When the dipolar dissociation (DD) channel e⁻ + PbH$_{2}$ → H⁻ + [PbH]⁺ + e⁻ (gas phase) is calculated with PBE0-D3(BJ)//ωB97X-D3(BJ) (remark: not checked against measurements), the thermochemical threshold E$_{th}$(0 K) is 8.82 eV.
We ran B2GP-PLYP-D3(BJ)//ωB97X-D3(BJ) on the gas-phase ion-pair formation e⁻ + SiMe → Si⁺ + CH3⁻ + e⁻ (remark: not checked against measurements) and found that its thermochemical threshold E$_{th}$(0 K) is 10.94 eV.